| formula | system | functional | remark | result |
|---|---|---|---|---|
| OH-terminated α-cristobalite SiO2(101) with 4.9 OH nm⁻² as single silanols | reaction O-H* + Ti(OEt)4 → O-Ti(OEt)3* + EtOH (first ligand exchange), 1.63 nm² supercell | RPBE//r2SCAN+rVV10 | r2SCAN+rVV10 missed its lab check on barriers | activation energy Ea measured from the adsorbed state 0.74 eV; transition-state energy relative to the separated reactants 0.78 eV; E(TS) − E(adsorbed products) 0.55 eV; overall energy barrier including desorption (largest rise from any state to a subsequent one) 0.78 eV |
| adsorbate-free Ge(001)-(2×1) | reaction SbH3(g) → SbH2* + H* (dissociative adsorption) at the two atoms of one dimer (bare Ge and bare Ge), 2.56 nm² surface cell | HSE06-D3(BJ)//r2SCAN+rVV10 | r2SCAN+rVV10 missed its lab check on barriers; a barrierless path may exist | Ea from the adsorbed state 0.69 eV; transition-state energy relative to the separated reactants -0.33 eV; reverse barrier 1.77 eV |
| β-Si3N4(0001) surface with 6.0 NH2/nm² and 6.0 NH/nm² | reaction Fe(CO)5 → Fe(CO)4* + CO (neutral ligand's displacement), 1.50 nm² surface cell | rev-vdW-DF2//r2SCAN+rVV10 | not checked against measurements | Ea from the adsorbed state 1.51 eV; transition-state energy relative to the separated reactants 1.16 eV; reverse activation barrier measured from the adsorbed final state 0.56 eV; overall energy barrier including desorption (largest rise from any state to a later one) 1.51 eV |